First-principles data

zincite (zinc(II) oxide), As_Zn defect, N↑ − N↓ equivalent to 1 μB at q = +2 and 0 μB at q = +1 by HISS (remark: one charge is never the lowest (negative U); such values missed their lab check) => Franck–Condon relaxation energy in charge state +2 after a vertical transition from charge state +1 1.53 eV, Franck–Condon relaxation energy in charge state +1 after a vertical transition from charge state +2 1.69 eV
cubic SrTiO3 (Pm-3m) with Nb on 6.25% of the Ti sites (1.0×10²¹ cm⁻³), periodic array of neutral dopants, at the undoped r2SCAN lattice, no spin-orbit coupling by r2SCAN (remark: not checked against measurements; forms that distort the whole host were lower) => shift of the valence band maximum on doping, referenced to the host atomic cores -0.070 eV, Bloch character retained by the valence band edge 100 %, projection of the VBM state onto Nb 0.0 %, CBM shift upon doping, with host-core alignment 0.023 eV, unfolded spectral weight of the conduction band minimum 98 %, Nb-projected weight of the conduction-band edge 6.2 %
aqueous Cd(OH)(H2O)2-SH + HF reaction (Cd–S cleavage, CdS cluster model), 3 additional explicit water molecules, 1 M etchant, pathway in which the metal first binds the incoming group by LC-ωPBE-D3(BJ)/SMD//B3LYP-D4 (remark: this method missed its lab check; includes the metal's uptake of water; the metal may hold too few waters) => reactant-complex free energy at 25 °C, referenced to the free reactants -36.7 kJ/mol, free energy of the Cd–F bond-forming transition state TS1 relative to the isolated reactants at 25 °C -24.6 kJ/mol, G(intermediate) − G(separated reactants) at 25 °C (bond intact, new non-aqua ligand on the metal) -35.7 kJ/mol, Gibbs free energy change ΔG on going from the separated reactants to the second TS (Cd–S scission) at 25 °C 27.1 kJ/mol, ΔG(separated reactants → product complex) at 25 °C 16.8 kJ/mol
α-cristobalite SiO2(101) with a single-silanol density of 4.9 nm⁻², band of the Zr-N stretch of N bonded to two C and Zr (mixed with the skeletal bend at N bonded to two C and Zr; the lower in wavenumber of 2 such; one mode per cell) at the reacting site after the step O-SiMe3* + ZrCp(NMe2)3 → O-Zr(C5H5)(NMe2)2* + SiMe3(NMe2) (earlier: SiMe3(NMe2) binds at O-H and loses NMe2 as HNMe2), cell area 1.6 nm² by r2SCAN+rVV10 (remark: the product may have lower forms) => mean bond length ⟨r⟩ of the stretching bonds 2.129 Å, Cartesian force constant of the bonded pair projected onto the bond axis 10.9 eV/Å², contribution of the assigned motion to the band 39 %